Computed values

Be6CaCdS8 (P-42m) was studied in MACE-MPA-0 (machine-learned potential), where its energy of formation equals -0.9 eV per atom.